Within GGA-PBEsol, MgCrO4 (space group I41/amd) (remark: without LO-TO splitting) is found to have a highest zone-center phonon of 964 cm⁻¹.
Within GGA-PBE, YRu2Si2 (space group I4/mmm) (at 12 GPa) (remark: without LO-TO splitting) is found to have a highest zone-center phonon of 452 cm⁻¹.
orthorhombic ordered W₀.₅Mo₀.₅N (space group No. 25) (+0.75% [010] uniaxial strain) was studied in r²SCAN (remark: without LO-TO splitting), where its highest zone-center phonon equals 586 cm⁻¹.
Within GGA-PBEsol, tetragonal TiMo₂ (space group No. 139) (remark: without LO-TO splitting) is found to have a highest zone-center phonon of 264 cm⁻¹.
tetragonal NaCuSe (space group No. 129) (+2.4% [110] uniaxial strain) was studied in PET-MAD-S 1.6 (machine-learned potential) (remark: without LO-TO splitting), where its highest zone-center phonon equals 194 cm⁻¹.
monoclinic ScTaMo₂ (space group No. 10) was studied in GGA-PBE (remark: without LO-TO splitting), where its highest zone-center phonon equals 265 cm⁻¹.
orthorhombic ordered Ge₀.₅Si₀.₅O₂ (space group No. 65) (+2% biaxial strain parallel to (001)) was studied in rigid-ion Morse (force field) (remark: without LO-TO splitting), where its highest zone-center phonon equals 973 cm⁻¹.
Within MACE-MPA-0+D3(BJ) (machine-learned potential), monoclinic HfSnSi₂O₈ (space group No. 3) (remark: without LO-TO splitting) is found to have a highest zone-center phonon of 907 cm⁻¹.